Calculated properties

Q: What does DFT-r2SCAN give for Ba2TiO4 (P21/c)?
A: The Fröhlich binding energy for holes is 284 meV and the binding energy E_b of the Frohlich electron polaron is 169 meV.